r2SCAN meta-GGA predicts that C3InTi4 [No. 194] (spin-orbit: if heavy) has an electrical resistivity of a square nanowire 8 nm wide at room temperature (r2SCAN, with any SOC correction) of 28.7 μΩ cm. r2SCAN meta-GGA gives Al5SiZr2 [No. 115] (spin-orbit: if heavy) an electrical resistivity of a square nanowire 8 nm wide at room temperature (r2SCAN, with any SOC correction) of 46.9 μΩ cm. r2SCAN meta-GGA gives NiOZr3 [No. 63] (spin-orbit: if heavy) an electrical resistivity of a square nanowire 8 nm wide at room temperature (r2SCAN, with any SOC correction) of 60.6 μΩ cm. r2SCAN meta-GGA gives Li2PdSi [R-3m] an electrical resistivity of a square nanowire 8 nm wide at room temperature (r2SCAN, with any SOC correction) of 22.7 μΩ cm, an electron transport relaxation time τ_tr at room temperature (Drude model, r2SCAN, incl. any SOC correction) of 8.7 fs, a phonon-limited resistivity at 77 K from the Ziman formula (r2SCAN, including any spin-orbit correction) of 1.97 μΩ cm, an unscreened free-carrier plasma energy (r2SCAN meta-GGA, any SOC correction included) of 6.37 eV, a temperature coefficient of the phonon-limited resistivity at room temperature (r2SCAN, with any spin-orbit correction) of 0.379 % per K and a resistivity anisotropy ρ_max/ρ_min (r2SCAN, with any spin-orbit correction) of 1.49. r2SCAN meta-GGA predicts that NbMo4Ge10 [I4/mmm] (spin-orbit: if heavy) has an electrical resistivity of a square nanowire 8 nm wide at room temperature (r2SCAN, with any SOC correction) of 43.1 μΩ cm. r2SCAN meta-GGA gives RhRuScTi [No. 216] (spin-orbit: if heavy) an electrical resistivity of a square nanowire 8 nm wide at room temperature (r2SCAN, with any SOC correction) of 68.3 μΩ cm. r2SCAN meta-GGA predicts that ClCsRb [No. 160] (spin-orbit: if heavy) has an electrical resistivity of a square nanowire 8 nm wide at room temperature (r2SCAN, with any SOC correction) of 37.3 μΩ cm. r2SCAN meta-GGA predicts that B12Sc3V2Y [No. 191] (spin-orbit: if heavy) has an electrical resistivity of a square nanowire 8 nm wide at room temperature (r2SCAN, with any SOC correction) of 31.4 μΩ cm. r2SCAN meta-GGA gives Be7CuLi [No. 109] (spin-orbit: if heavy) an electrical resistivity of a square nanowire 8 nm wide at room temperature (r2SCAN, with any SOC correction) of 21.2 μΩ cm. r2SCAN meta-GGA gives AlNiSi [No. 216] (spin-orbit: if heavy) an electrical resistivity of a square nanowire 8 nm wide at room temperature (r2SCAN, with any SOC correction) of 15.6 μΩ cm and a κ_el(300 K) of 108 W m-1 K-1. r2SCAN meta-GGA gives BaC7 [Cmmm] (spin-orbit: if heavy) an electrical resistivity of a square nanowire 8 nm wide at room temperature (r2SCAN, with any SOC correction) of 21.3 μΩ cm. r2SCAN meta-GGA predicts that Ga2Nb5Si [No. 140] (spin-orbit: if heavy) has an electrical resistivity of a square nanowire 8 nm wide at room temperature (r2SCAN, with any SOC correction) of 55.0 μΩ cm. r2SCAN meta-GGA predicts that MoN2Zr2 [No. 129] (spin-orbit: if heavy) has an electrical resistivity of a square nanowire 8 nm wide at room temperature (r2SCAN, with any SOC correction) of 24.7 μΩ cm. r2SCAN meta-GGA predicts that B4CScTi2 [No. 166] (spin-orbit: if heavy) has an electrical resistivity of a square nanowire 8 nm wide at room temperature (r2SCAN, with any SOC correction) of 25.5 μΩ cm. r2SCAN meta-GGA gives B8N3Sc6V [No. 164] (spin-orbit: if heavy) an electrical resistivity of a square nanowire 8 nm wide at room temperature (r2SCAN, with any SOC correction) of 28.9 μΩ cm. r2SCAN meta-GGA predicts that Ge2LiZr2 [No. 127] (spin-orbit: if heavy) has an electrical resistivity of a square nanowire 8 nm wide at room temperature (r2SCAN, with any SOC correction) of 55.7 μΩ cm. r2SCAN meta-GGA predicts that N5Sc3Zr2 [No. 12] (spin-orbit: if heavy) has an electrical resistivity of a square nanowire 8 nm wide at room temperature (r2SCAN, with any SOC correction) of 27.2 μΩ cm. r2SCAN meta-GGA gives Al3GeNi4 [No. 229] (spin-orbit: if heavy) an electrical resistivity of a square nanowire 8 nm wide at room temperature (r2SCAN, with any SOC correction) of 21.9 μΩ cm. r2SCAN meta-GGA gives B4NSc2Ti [No. 160] an electrical resistivity of a square nanowire 8 nm wide at room temperature (r2SCAN, with any SOC correction) of 31.0 μΩ cm, an electron transport relaxation time τ_tr at room temperature (Drude model, r2SCAN, incl. any SOC correction) of 23.7 fs, a phonon-limited resistivity at 77 K from the Ziman formula (r2SCAN, including any spin-orbit correction) of 0.39 μΩ cm, an unscreened free-carrier plasma energy (r2SCAN meta-GGA, any SOC correction included) of 3.69 eV, a temperature coefficient of resistivity (TCR) due to electron-phonon scattering at room temperature of 0.545 % per K and a resistivity anisotropy ρ_max/ρ_min (r2SCAN, with any spin-orbit correction) of 1.48. r2SCAN meta-GGA gives MoRuV2 [No. 225] (spin-orbit: if heavy) an electrical resistivity of a square nanowire 8 nm wide at room temperature (r2SCAN, with any SOC correction) of 34.7 μΩ cm. r2SCAN meta-GGA gives AlB6MgY [No. 51] (spin-orbit: if heavy) an electrical resistivity of a square nanowire 8 nm wide at room temperature (r2SCAN, with any SOC correction) of 16.3 μΩ cm. r2SCAN meta-GGA predicts that CuNiSc2 [No. 225] (spin-orbit: if heavy) has an electrical resistivity of a square nanowire 8 nm wide at room temperature (r2SCAN, with any SOC correction) of 23.7 μΩ cm. r2SCAN meta-GGA predicts that B4MgN2OSc4 [No. 164] has an electrical resistivity of a square nanowire 8 nm wide at room temperature (r2SCAN, with any SOC correction) of 35.6 μΩ cm, an electron transport relaxation time τ_tr at room temperature (Drude model, r2SCAN, incl. any SOC correction) of 20.2 fs, a phonon-limited resistivity at 77 K from the Ziman formula (r2SCAN, including any spin-orbit correction) of 0.69 μΩ cm, an unscreened free-carrier plasma energy (r2SCAN meta-GGA, any SOC correction included) of 3.37 eV, a temperature coefficient of the phonon-limited resistivity at room temperature (r2SCAN, with any spin-orbit correction) of 0.534 % per K and a ρ_max/ρ_min over crystal directions of 3.17. r2SCAN meta-GGA gives BeKZn12 [No. 226] (spin-orbit: if heavy) an electrical resistivity of a square nanowire 8 nm wide at room temperature (r2SCAN, with any SOC correction) of 52.5 μΩ cm. r2SCAN meta-GGA predicts that AlCu3 [No. 59] (spin-orbit: if heavy) has an electrical resistivity of a square nanowire 8 nm wide at room temperature (r2SCAN, with any SOC correction) of 12.7 μΩ cm. r2SCAN meta-GGA predicts that Be15Cu2Ti2 [No. 166] (spin-orbit: if heavy) has an electrical resistivity of a square nanowire 8 nm wide at room temperature (r2SCAN, with any SOC correction) of 32.1 μΩ cm. r2SCAN meta-GGA gives CoNi3Si8 [No. 221] (spin-orbit: if heavy) an electrical resistivity of a square nanowire 8 nm wide at room temperature (r2SCAN, with any SOC correction) of 27.9 μΩ cm. r2SCAN meta-GGA gives Sr2Mg2Cu3Zn12 [R-3m] (spin-orbit: if heavy) an electrical resistivity of a square nanowire 8 nm wide at room temperature (r2SCAN, with any SOC correction) of 31.7 μΩ cm. r2SCAN meta-GGA gives C7Y [No. 12] (spin-orbit: if heavy) an electrical resistivity of a square nanowire 8 nm wide at room temperature (r2SCAN, with any SOC correction) of 23.9 μΩ cm. r2SCAN meta-GGA predicts that Sc2AlSi2 [Immm] (spin-orbit: if heavy) has an electrical resistivity of a square nanowire 8 nm wide at room temperature (r2SCAN, with any SOC correction) of 19.5 μΩ cm. r2SCAN meta-GGA predicts that Cu7Zn2Al [Amm2] has an electrical resistivity of a square nanowire 8 nm wide at room temperature (r2SCAN, with any SOC correction) of 11.4 μΩ cm, an electron transport relaxation time τ_tr at room temperature (Drude model, r2SCAN, incl. any SOC correction) of 17.3 fs, a phonon-limited resistivity at 77 K from the Ziman formula (r2SCAN, including any spin-orbit correction) of 0.67 μΩ cm, an unscreened free-carrier plasma energy (r2SCAN meta-GGA, any SOC correction included) of 8.00 eV, a temperature coefficient of the phonon-limited resistivity at room temperature (r2SCAN, with any spin-orbit correction) of 0.364 % per K and a resistivity anisotropy ρ_max/ρ_min (r2SCAN, with any spin-orbit correction) of 1.91. r2SCAN meta-GGA predicts that Ca2NNa2 [No. 164] (spin-orbit: if heavy) has an electrical resistivity of a square nanowire 8 nm wide at room temperature (r2SCAN, with any SOC correction) of 14.8 μΩ cm.